Crystal	Symmetry	Case	Method	Remark	Result
aqueous [In(C5H7NO4)(H2O)3]⁺	-	distorted octahedral, singlet, ligand bound by 1 amine N and 2 carboxyl O; ligand, in any protonation state: L-glutamate	B3LYP-D4/C-PCM with no outer waters	-	shortest bond length from In to the ligand's carboxyl O 2.133 Å; longest bond length from In to the ligand's carboxyl O 2.167 Å; bond length from In to the ligand's amine N 2.239 Å; shortest bond length from In to water 2.214 Å; longest bond length from In to water 2.249 Å
conversion of CH3C(O)OOH and Ge(GeH3)3(SiH2OH) to CH3COOH and Ge(GeH3)3(OSiH2OH) in an aqueous medium	-	non-ionized species at 1 mol·L⁻¹ in pure water, solvent not modeled explicitly	ωB97M-V/SMD//B3LYP-D4	checked against only a few measurements	Gibbs energy of reaction at 25 °C -443.7 kJ/mol; electronic energy of reaction -450.2 kJ/mol
aqueous [Cu(C4H4O6)(H2O)3]	-	octahedral, doublet, ligand bound by 1 alcohol OH and 2 carboxyl O, protonated at alcohol O and coordinated alcohol O; ligand, in any protonation state: L-tartrate	B3LYP-D4/C-PCM with no outer waters	-	O-H bond length of the most positive H 0.972 Å; zero-point energy 433.5 kJ/mol; coordination number of Cu 6
neutral Be atom interacting with a neutral Lu atom in vacuum	-	lowest state found, referenced to the free atoms	scalar-relativistic LDA	not checked against measurements	interaction energy (0.45 Å apart) 623.3 eV; interaction energy (0.5 Å apart) 453.4 eV; interaction energy (0.6 Å apart) 255.0 eV; interaction energy (0.7 Å apart) 152.8 eV; interaction energy (0.8 Å apart) 94.33 eV; interaction energy (0.9 Å apart) 58.79 eV
clean Si(001)-2×1 having a lone antimony atom in the subsurface position just under the site	-	reaction SiH4(g) → SiH3* + H* (dissociative adsorption) at the two atoms of one dimer (bare Si and bare Si), slab model with a 2.36 nm² lateral cell	RPBE//r2SCAN+rVV10	r2SCAN+rVV10 missed its lab check on barriers; a barrierless path may exist; its electronic state is in doubt	activation barrier (from the adsorbed state) 0.39 eV; transition-state energy (relative to the separated reactants) 0.45 eV; reverse barrier 1.89 eV; overall barrier (largest rise from any state to a later one) 0.45 eV
monoclinic hafnium dioxide	-	substitutional Ir on the Hf site (IrHf), M_tot = 1 μ_B at q = 0, M_tot = 0 μ_B at q = -1	HISS	the host also self-traps holes; such values missed their lab check	emission width at 0 K (hole capture at charge -1) 0.53 eV
wurtzite AlN co-doped with Be (4.17% of cation sites) and Hf (4.17% of cation sites)	-	cell and ions relaxed to zero stress, one Al44Be2Hf2N48 SQS cell, single ferroelectric domain	r2SCAN+rVV10	not checked against measurements	elastic constant C11 388 GPa; elastic constant C12 140 GPa; elastic constant C13 114 GPa; elastic constant C33 354 GPa; elastic constant C44 117 GPa
elemental silicon (Si)	-	In-vacancy complex (VSi–InSi), charge 0, spin 1/2, about C2h symmetry, nucleus: Si with 3 Si at 2.34 to 2.39 Å and 1 In at 2.86 Å, 3.81 Å from the atom with the most spin, mean of 4 alike	DD-PBE0 on HSE06 geometries	sensitive to the k-mesh	net spin on the atom (in its Voronoi cell) 0.050 electrons
WSi2 film grown by thermal ALD from sequential WCl5 and SiH2Cl2 exposures, in that order, on Si-terminated tetragonal-phase WSi2(112)	-	doses: 10 Pa for 2 s then 100 Pa for 10 s, with 5 s purges	a mean-field microkinetic model on RPBE//rev-vdW-DF2 (worse than guessing on published processes)	this model missed its lab check; some by-products' volatility is assumed; saturation is unsure, as dense layers rebuild the surface; no growth of WSi2; that may be false, as this functional puts deposition too far uphill; not yet steady	net Si growth per cycle (100 °C) -0.012 atoms/nm²; net W growth per cycle (100 °C) 0.00 atoms/nm²; net Si growth per cycle (200 °C) 0.00 atoms/nm²; net W growth per cycle (200 °C) 0.028 atoms/nm²
monoclinic YAl3N4	Cm	substitutional Co on the Y site (CoY), ordered alloy	hybrid DFT (HSE06)	-	distance from the Co atom to its nearest neighbour, N (charge -1) 1.99 Å; displacement of the Co atom from the lattice site (charge -1) 0.06 Å
gas-phase reaction Ti(NH2)3(NMe2) → Ti(NH2)3 + NMe2	-	-	a collision-limit estimate on CCSD(T)//PBE0-D3(BJ)	not checked against measurements	log10 of an upper bound on the high-pressure rate constant in s⁻¹ (200 °C) -17.0; log10 of an upper bound on the high-pressure rate constant in s⁻¹ (300 °C) -10.7; log10 of an upper bound on the high-pressure rate constant in s⁻¹ (400 °C) -6.3
Ru2Al3	I4/mmm	-	r2SCAN + Boltzmann transport	this method missed its lab check	phonon-limited resistivity at 295 K (along a) 6.26 μΩ cm; phonon-limited resistivity at 295 K (along c) 21.0 μΩ cm; phonon-limited resistivity at 295 K (averaged over directions) 8.17 μΩ cm
Ga2O3(010) (β phase, bare surface)	-	reaction GaCl3(CO)* + 3 H* (on O) → Ga vacancy holding 3 H + GaCl3(CO)(g) at a top Ga atom (originally bonded to 3 O), periodic surface cell, 1.37 nm² in area	rev-vdW-DF2//r2SCAN+rVV10	not checked against measurements; a state may be metastable; the surface is metastable, as it has a lower form	desorption energy of the etch product 2.16 eV
InP(100)-(2×2), ending in P dimers with one H each	-	etch step *PH + HBr(g) → Br (on 2 In) + *PH-H (HBr splitting its H-Br bond), periodic surface cell, 1.39 nm² in area	transition-state theory on rev-vdW-DF2//r2SCAN+rVV10	not checked against measurements	log10 of the rate of crossing the barrier in s⁻¹ (from the gas at 1 Torr, per free site, 25 °C) 1.8; log10 of the rate of crossing the barrier in s⁻¹ (from the gas at 1 Torr, per free site, 250 °C) 2.2; log10 of the rate of crossing the barrier in s⁻¹ (from the gas at 1 Torr, per free site, 600 °C) 2.6; log10 of the rate constant of crossing the barrier in s⁻¹ (from the adsorbed state, 25 °C) 4.7; log10 of the rate constant of crossing the barrier in s⁻¹ (from the adsorbed state, 250 °C) 8.1; log10 of the rate constant of crossing the barrier in s⁻¹ (from the adsorbed state, 600 °C) 10.0
amorphous Si3N4 surface with 4.3 NH2 nm⁻² and 4.3 NH nm⁻²	-	reaction N-H* + Ru(dmpd)2 → N-Ru(dmpd)* + Hdmpd (Ru(dmpd)2 = bis(2,4-dimethylpentadienyl)ruthenium) at a full inhibitor layer of acetylacetone (enol) (bound by Hacac + NH2* → C5H7O2* + NH3; 3.4 per nm²), less one molecule per cell,, 1.16 nm² surface unit cell, gas-phase pressure of 10 Pa	transition-state theory on optB88-vdW//r2SCAN+rVV10	not checked against measurements; a higher saddle may lie on the way; its edge-sharing tetrahedra may be unusually reactive; one patch of a glass that a learned potential made; the slab has a lower form; with estimated vibrations	Arrhenius activation energy of the reaction from the adsorbed state (250 °C) 2.59 eV; log10 of the rate constant of the reaction from the adsorbed state in s⁻¹ (250 °C) -12.1; log10 of the reaction probability per collision (250 °C) -21.2
aqueous cleavage of the Si-O bond of Si(OH)-O at a corner of the cage Si4O6, whose other corners bear H (a cluster model of SiO2) by F⁻	-	associative pathway, 3 additional explicit waters, etchant concentration 1 mol/L	ωB97M-V/C-PCM//B3LYP-D4	this method missed its lab check; the change with temperature is unreliable	log10 of the Eyring rate per bond in s⁻¹ (80 °C, 1 mol/L of etchant) 6.7